Q: What does PBEsol give for a (11-20)-oriented surface of ordered SnSe<sub>0.2</sub>Te<sub>0.8</sub> (R-3m) (6.6 Å film)?
A: The average distance from each atom to its closest neighbor is 2.915 angstrom, the vertical distance between the film's topmost and bottommost nuclei is 4.374 angstrom and the shortest interatomic distance is 2.745 angstrom.

Task: estimate the PBEsol result for a (0001)-oriented surface of hcp iron (5.8 Å film) (remark: doubtful).
Answer: average distance from each atom to its closest neighbor 2.330 angstrom, vertical distance between the film's topmost and bottommost nuclei 3.720 angstrom and shortest interatomic distance 2.330 angstrom

Q: What does PBE give for a (010)-oriented surface of ordered CGe<sub>0.5</sub>Si<sub>2.5</sub> (Cm) (7.1 Å film)?
A: The average distance from each atom to its closest neighbor is 1.893 angstrom, the vertical distance between the film's topmost and bottommost nuclei is 5.962 angstrom and the shortest interatomic distance is 1.536 angstrom.

Task: estimate the PBEsol result for a (11-20)-oriented surface of AlAu<sub>2</sub>Sn (P-6m2) (4.1 Å film).
Answer: average distance from each atom to its closest neighbor 2.594 angstrom, vertical distance between the film's topmost and bottommost nuclei 3.666 angstrom and shortest interatomic distance 2.497 angstrom

Q: What does PBE+D3(BJ) give for a sheet of Cu2STe (P4mm) (2 layers)?
A: The average distance from each atom to its closest neighbor is 2.372 angstrom, the geometric thickness (center to center of the outermost atoms) is 8.865 angstrom and the average interlayer spacing is 5.578 angstrom.

Task: estimate the LDA result for a (0001)-oriented surface of D019 Mg<sub>3</sub>Sn (12.8 Å film).
Answer: average distance from each atom to its closest neighbor 3.060 angstrom, vertical distance between the film's topmost and bottommost nuclei 10.23 angstrom and shortest interatomic distance 3.045 angstrom

Q: What does PBEsol give for a (111)-oriented surface of Cu3Au-type TiZn<sub>3</sub> (8.9 Å film)?
A: The average distance from each atom to its closest neighbor is 2.612 angstrom, the vertical distance between the film's topmost and bottommost nuclei is 6.832 angstrom and the shortest interatomic distance is 2.596 angstrom.

Q: What does PBE+D3(BJ) give for a nanosheet of ZrS<sub>2</sub> (zirconium disulfide) (P6<sub>3</sub>/mmc) (1 layer)?
A: The average distance from each atom to its closest neighbor is 2.578 angstrom, the geometric thickness (center to center of the outermost atoms) is 3.150 angstrom and the lattice parameter a is 3.535 angstrom.

Q: What does r2SCAN give for a (111)-oriented surface of AuCu3-type In<sub>3</sub>Y (10.5 Å film)?
A: The average distance from each atom to its closest neighbor is 3.200 angstrom, the vertical distance between the film's topmost and bottommost nuclei is 8.336 angstrom and the shortest interatomic distance is 3.175 angstrom.

Q: What does PBEsol give for a (11-20)-oriented surface of CoFe<sub>2</sub>Mn (P3m1) (6.1 Å film) (remark: doubtful)?
A: The average distance from each atom to its closest neighbor is 2.316 angstrom, the vertical distance between the film's topmost and bottommost nuclei is 4.672 angstrom and the shortest interatomic distance is 2.286 angstrom.

Task: estimate the PBEsol result for a (10-11)-oriented surface of GeSb<sub>2</sub>Te<sub>4</sub> (GST124) (R-3m) (3.7 Å film).
Answer: average distance from each atom to its closest neighbor 2.880 angstrom, vertical distance between the film's topmost and bottommost nuclei 3.897 angstrom and shortest interatomic distance 2.839 angstrom

Q: What does PBEsol give for the (100) surface of CGeSi4 (Imm2) (5.4 Å film)?
A: The average distance from each atom to its closest neighbor is 2.128 angstrom, the vertical distance between the film's topmost and bottommost nuclei is 4.732 angstrom and the shortest interatomic distance is 1.875 angstrom.